Calculated properties

Q: What does HLE16 give for CdInGaSiO6 in R3?
A: The average electronic part of the relative permittivity is 3.640 and the mean long-wavelength refractive index is 1.908.

Task: estimate the r2SCAN+D3(BJ)-ATM result for MgCd2WO6 in R3 (at 2.5 GPa).
Answer: average electronic part of the relative permittivity 4.927, mean long-wavelength refractive index 2.220 and linear birefringence (e-ray index minus o-ray index) -0.031

Q: What does DFT-PBEsol give for Cs3KAu2AsP in Pm (remark: doubtful)?
A: The average electronic part of the relative permittivity is 7.478 and the mean long-wavelength refractive index is 2.735.

Q: What does DFT-PBEsol give for K3Al2GaSb3H3 in Cm?
A: The average electronic part of the relative permittivity is 7.571 and the mean long-wavelength refractive index is 2.752.

Task: estimate the DFT-PBEsol result for Cs2MgI4 in I4/mmm.
Answer: average electronic part of the relative permittivity 3.529, mean long-wavelength refractive index 1.879 and linear birefringence (e-ray index minus o-ray index) -0.037

Q: What does DFT-r2SCAN give for AlZn2SbSO5 in P1 (on the lattice of ScZn2SbSO5) (remark: doubtful)?
A: The average electronic part of the relative permittivity is 5.210 and the mean long-wavelength refractive index is 2.283.

Task: estimate the DFT-PBEsol result for YH2S2Cl in P2_1/m.
Answer: average electronic part of the relative permittivity 4.510 and mean long-wavelength refractive index 2.124

Task: estimate the AK13 result for In3PAs2 in Cmc21 (remark: doubtful).
Answer: average electronic part of the relative permittivity 9.447 and mean long-wavelength refractive index 3.074

Q: What does DFT-PBEsol give for Mg3ZnSTe3 in Pmm2?
A: The average electronic part of the relative permittivity is 6.057 and the mean long-wavelength refractive index is 2.461.

Q: What does AK13 give for Mg2GaPN4 in Pmn2_1 ((001) biaxial strain, ε_∥ = +1.6%, ε_⊥ = 0)?
A: The average electronic part of the relative permittivity is 4.140 and the mean long-wavelength refractive index is 2.035.

Task: estimate the DFT-PBEsol result for SrAg2SiSTe3 in Cm (remark: doubtful).
Answer: average electronic part of the relative permittivity 8.979 and mean long-wavelength refractive index 2.997

Q: What does DFT-PBEsol give for MgCd2HgS4 in Pm (+1.2% [001] uniaxial strain) (remark: doubtful)?
A: The average electronic part of the relative permittivity is 6.271 and the mean long-wavelength refractive index is 2.504.

Task: estimate the DFT (LDA) result for Na4Cl3Br in Pm-3m.
Answer: average electronic part of the relative permittivity 2.689, mean long-wavelength refractive index 1.640 and linear birefringence (e-ray index minus o-ray index) 0.000

Task: estimate the DFT-PBEsol result for Sr6Te2S3Se in C2.
Answer: average electronic part of the relative permittivity 5.473 and mean long-wavelength refractive index 2.340

Task: estimate the DFT-r2SCAN result for InAl3Sb4 in I-42m (+2% biaxial strain in the (100) plane, other dimensions held) (remark: doubtful).
Answer: average electronic part of the relative permittivity 11.56 and mean long-wavelength refractive index 3.400

Q: What does DFT-PBEsol give for CsK3Au2Bi2 in Pm (remark: doubtful)?
A: The average electronic part of the relative permittivity is 9.091 and the mean long-wavelength refractive index is 3.015.